- wurtzite Ga0.75Sc0.25N with 4.17% Lu on the cation sublattice, cell and ions relaxed to zero stress, one Ga34Sc12Lu2N48 SQS cell, single ferroelectric domain: HSE06 (remark: not checked against measurements) stress-form piezoelectric constant (e33) 1.59 C/m2, stress-form piezoelectric constant (e31) -0.51 C/m2, stress-form piezoelectric constant (e15) -0.26 C/m2, e31,eff of a substrate-clamped thin film -1.26 C/m2
- Ca/Zr co-substituted wurtzite AlN with cation-site fractions of 8.33% Ca and 8.33% Zr, (0001)-oriented film at -3% biaxial strain, single Al40Ca4Zr4N48 special quasirandom structure, monodomain: PBEsol (remark: not checked against measurements) stress-form piezoelectric constant (e33) 1.12 C/m2, stress-form piezoelectric constant (e31) -0.79 C/m2, stress-form piezoelectric constant (e15) -0.63 C/m2, e31,eff of a substrate-clamped thin film -1.19 C/m2
- Pca2₁ Hf0.5Zr0.5O2, Hf16Zr16O64 SQS (one configuration), (101) film, in-plane strain +2% biaxial, single domain, long axis labelled 1, polarization axis labelled 3 with its sense taken from the fluorite parent: r2SCAN+rVV10 (remark: not checked against measurements) stress-form piezoelectric constant (e33) -1.57 C/m2, stress-form piezoelectric constant (e31) -2.36 C/m2, stress-form piezoelectric constant (e32) -1.69 C/m2, stress-form piezoelectric constant (e15) -0.32 C/m2, stress-form piezoelectric constant (e24) 0.73 C/m2
- scandium-doped Hf0.5Zr0.5O2 in the polar Pca2_1 phase, Sc on 6.25% of cation sites with compensating V_O on 1.56% of O sites, fully relaxed, one Hf15Zr15Sc2O63 special quasirandom structure (SQS), single-domain, x_1 along the long axis and x_3 along P, with P referenced to fluorite: HSE06 (remark: not checked against measurements) stress-form piezoelectric constant (e33) -1.15 C/m2, stress-form piezoelectric constant (e31) -1.64 C/m2, stress-form piezoelectric constant (e32) -1.44 C/m2, stress-form piezoelectric constant (e15) -0.27 C/m2, stress-form piezoelectric constant (e24) 0.57 C/m2